| formula | case | functional | remark | C_Q (e²qQ/h) of ¹⁷O [MHz] |
|---|---|---|---|---|
| amorphous InGaZnO4 of low density (5.24 g/cm³) | O atom (bonded to 3 In and 1 Ga; 2.76 Å from the defect) at interstitial H (charge -1; as a hydroxyl; nearest metals Zn at 2.4 Å, In at 2.6 Å, In at 3.0 Å, Ga at 3.2 Å and Ga at 3.2 Å) | HSE06 on r²SCAN geometries | such values missed their lab check; a learned potential made the glass; metals trap two of the electrons, and in HSE06 such forms are almost never as stable as charge +1; includes a lasting rearrangement of the glass | -3.23 |